* Ce-doped α-Ga2O3 (R-3c) with 6.25% of the Ga sites substituted (2.6×10²¹ cm⁻³), periodic dopants in the neutral charge state, lattice vectors of the r2SCAN-relaxed undoped host, spin-orbit effects omitted: HSE06 on r2SCAN geometries (remark: not checked against measurements) energy shift of the bottom of the conduction band on doping, with the cores of the host atoms lined up 0.263 eV, unfolded spectral weight of the conduction band minimum 87 %, projection of the CBM state onto Ce 1.1 %, conduction-band-edge spin splitting ΔEc (minority − majority) 0.001 eV